Q: What does r2SCAN give for a Ga atom (bonded to 4 O; 2.85 Å from the defect) at interstitial H (charge -1; as a hydroxyl; nearest metals In at 2.7 Å, In at 2.8 Å, In at 2.8 Å, Ga at 2.8 Å and Ga at 2.9 Å) in low-density a-InGaZnO4 (ρ = 4.75 g/cm³) (remark: such values missed their lab check; a learned potential made the glass; it may ionize in a larger cell; metals trap two of the electrons, and in HSE06 such forms are almost never as stable as charge +1; includes a lasting rearrangement of the glass)?
A: The quadrupole coupling C_Q of ⁷¹Ga is -10.4 MHz and the field-gradient asymmetry η is 0.78.